Calculated properties

Within HSE, a W dopant on a Hf site in o-HfO₂ (Pca2₁, orthorhombic) (charge +1, spin 1/2, about C1 symmetry, nucleus: W with 7 O at 1.93 to 2.20 Å, part of the defect and with the most spin) (remark: the electron may be partly the host's own) is found to have a spin-up minus spin-down electron count in the atom's Voronoi cell of 0.759 electrons, a PAW-sphere s spin population of the atom of 0.041 electrons, an atomic p spin population ρp (PAW sphere) of 0.003 electrons and a d contribution to the site's PAW-sphere spin magnetisation of 0.744 electrons.